Hf2Mn3Ir (space group R-3m) was studied in r²SCAN (remark: not the ground state), where its cell parameter a equals 5.143 Å, its cell parameter along the c axis equals 12.63 Å, its density ρ equals 12.29 g/cm3, its avg. NN distance r_NN equals 2.720 Å, its d_min(Mn–first shell) equals 2.572 Å and its maximum first-shell bond length around manganese equals 3.025 Å.
Within GGA-PBEsol, Mg5S4Te (space group I-4m2) (+2.25% biaxial strain in the (001) plane) is found to have an E_strain of 2.675 meV/atom and an average in-plane stress (σ_xx + σ_yy)/2 (tensile > 0) of 0.747 GPa.